Computed values

Experimentally, Mg0.5Zn0.5O (alloy) has a band gap of 4.5 eV (film). When ordered Mg0.5Zn0.5O [#227] is calculated with HSE06, the calculated band gap is 4.58 eV.
When the europium gallium oxide Eu3GaO [#221] is calculated with r2SCAN, the calculated band gap is 0.00 eV.
We ran HSE06 on LaSbI6 [#1] and found that its calculated band gap is 2.84 eV.
When TlLu7Ge4O20 [#1] is calculated with HSE06, the calculated band gap is 3.93 eV.
We ran r2SCAN on the Nd-Co-Al compound NdCo2Al [#51] (remark: 4f levels left out) and found that its calculated band gap is 0.00 eV.
We ran r2SCAN on K5Ba3Bi4Zr4O24 [#215] and found that its calculated band gap is 0.00 eV.
We ran HSE06 on Si9O4N7 [#4] and found that its calculated band gap is 2.18 eV.
We ran DD-RSH-CAM with spin-orbit coupling on AgInSi2As4 [I-4] and found that its calculated band gap is 0.92 eV.
Experiment gives HfSe2 (P-3m1) a band gap of 1.13 eV (CdI2 type, indirect, optical absorption). We ran HSE06 on 1T-HfSe2 [P-3m1] and found that its calculated band gap is 1.20 eV.
When the calcium tin telluride Ca2SnTe3 [#139] is calculated with DD-RSH-CAM with spin-orbit coupling, the calculated band gap is 0.85 eV.
When Li5Ga11Sb6SiSe12 [#1] is calculated with HSE06, the calculated band gap is 1.82 eV.
We ran HSE06 on CaZr(SO4)F4 [#82] and found that its calculated band gap is 7.04 eV.
When the sodium tungsten sulfide NaWS3 [#2] is calculated with HSE06, the calculated band gap is 2.32 eV.
We ran HSE06 on Zn4AsS2Br [#82] and found that its calculated band gap is 2.64 eV.
We ran HSEsol on MgAl6Si4C9 [#14] and found that its calculated band gap is 2.07 eV.
When the chromium vanadium oxide CrVO3 [#155] is calculated with r2SCAN+U, the calculated band gap is 1.21 eV.
We ran DD-r2SCANH with spin-orbit coupling on the copper indium molybdenum oxide CuInMo2O8 [#2] and found that its calculated band gap is 4.18 eV.
When the potassium lanthanum copper oxide KLaCu4O8 [#119] is calculated with HSE06, the calculated band gap is 2.51 eV.
When the potassium lithium niobium oxide KLi5Nb6O12 [#166] is calculated with HSE06, the calculated band gap is 2.37 eV.
We ran r2SCAN on the vanadium molybdenum oxide V2Mo4O17 [#2] and found that its calculated band gap is 1.43 eV.
We ran r2SCAN on the Ti-Hg compound TiHg3 [#63] and found that its calculated band gap is 0.00 eV.
When KAgTe [P63/mmc] is calculated with HSE06, the calculated band gap is 1.42 eV.
We ran r2SCAN on HgCd2ZnO4 [P1] and found that its calculated band gap is 0.57 eV.
When TlSbF6 [R-3] is calculated with DD-r2SCANH with spin-orbit coupling, the calculated band gap is 7.90 eV.